Formula & Symmetry & System & Functional & Remark & Result \\
\hline
wurtzite aluminium nitride & P6₃mc, hexagonal & neutral Alᵢ, 48-atom cell & SCAN & - & net spin moment of the cell 1 μB; largest spin moment on one atom 0.040 μB \\
ZrTiSi₂ & Pmn2₁, orthorhombic & - & SevenNet-l3i5 (machine-learned potential) & - & lowest optical phonon at the zone centre (negative if imaginary) 141.6 cm⁻¹ \\
(1 1 1) vacancy-ordered double perovskite cesium titanium(IV) chloride surface & - & 17.6 Å film & revTPSS & doubtful: it includes the strain energy of another functional's geometry & surface energy 0.0 J/m2 \\
half-Heusler NbRuSb & F-43m & (110) surface, 6.6 Å film & revPBE & - & calculated band gap 0.0 eV \\